Simulation summary

a bilayer of WSSe (S-W-Se from the bottom) on MoSSe (S-Mo-Se from the bottom) in AbA AcA stacking (site letters run upward, cations lowercase and anions uppercase, layers constrained to equal in-plane lattice constants) was studied in HSE06-D3(BJ) on r2SCAN+rVV10 geometries (remark: not checked against measurements), where its change in electrostatic potential from the bottom vacuum to the top vacuum equals 1509.3 mV.
Within PBE0-D3(BJ)/SMD//B3LYP-D4 with no outer waters, the aqueous half-reaction [Sn(H2PO4)(OH)3(H2O)2] + 2 H⁺ + 2 e⁻ ⇌ [Sn(HPO4)(H2O)3] + 2 H2O (ligand, in any protonation state: phosphate) (remark: the same calculation in ωB97M-V/SMD missed its lab check; the method's mean absolute error on like measurements is 0.38 V) is found to have a standard potential E° vs. SHE of 0.42 V.